According to WC, W substituting for Nb in NbMoB4 (P6/mmm) (1 in 4) has a density of states N(E) averaged over approximately E_F ± 0.4 eV of 0.410 states/eV per atom.
At the r2SCAN+D3(BJ)-ATM level, a vanadium substitutional on titanium in AlB2-type TiB₂ (1 out of 8) shows a density of states N(E) averaged over approximately E_F ± 0.4 eV of 0.179 states/eV per atom.
At the r2SCAN meta-GGA level, Ta3Hf3Ti2Si8 (Pmm2) shows a density of states N(E) averaged over approximately E_F ± 0.4 eV of 0.472 states/eV per atom.
At the DFT-LDA level, ordered Hf₀.₂₅Zr₀.₇₅N (Pm-3m, No. 221) shows a density of states N(E) averaged over approximately E_F ± 0.4 eV of 0.326 states/eV per atom.
At the DFT (PBE) level, In₃Ga₂Te₃Se₂ (C2/m, No. 12) shows a density of states N(E) averaged over approximately E_F ± 0.4 eV of 0.419 states/eV per atom.
At the DFT (PBEsol) level, the neutral copper vacancy (V(Cu)) in C15b MgCu₄Sn (24-site supercell) shows a density of states N(E) averaged over approximately E_F ± 0.4 eV of 0.292 states/eV per atom.
According to DFT (PBEsol), Ta₃WC₂ (P3m1, No. 156) has a density of states N(E) averaged over approximately E_F ± 0.4 eV of 0.317 states/eV per atom.
At the DFT (PBE) level, a zinc substitutional on aluminum (Zn(Al)) in Li₂PdAl (F-43m, No. 216) (1 out of 8) shows a density of states N(E) averaged over approximately E_F ± 0.4 eV of 0.378 states/eV per atom.
At the DFT (PBE) level, AlFe3Co (Cm) shows a density of states N(E) averaged over approximately E_F ± 0.4 eV of 0.707 states/eV per atom, a spin polarization ratio near the Fermi energy of -16.75 % and a highest spin moment of any atom of 2.308 μB.
According to DFT (PBEsol), Cl substituting for N (site 3 of 4) in WMoN2 (P3m1) (1 in 16) has a density of states N(E) averaged over approximately E_F ± 0.4 eV of 0.434 states/eV per atom.
At the revPBE level, RuO₂ (P4₂/mnm, No. 136) shows a density of states N(E) averaged over approximately E_F ± 0.4 eV of 0.619 states/eV per atom.
At the DFT (PBEsol) level, a sheet of TaS2 (remark: doubtful) shows a density of states N(E) averaged over approximately E_F ± 0.4 eV of 0.608 states/eV per atom.